bcc Mo Σ5 (210)[001] symmetrical tilt grain boundary with La impurity, site of lowest segregation energy, one solute atom per 0.89 nm² by r2SCAN meta-GGA => shortest La-Mo distance from the solute 2.76 Å, net Bader charge of the La solute 0.83 e, atomic volume of the La solute (Voronoi) 20.0 Å3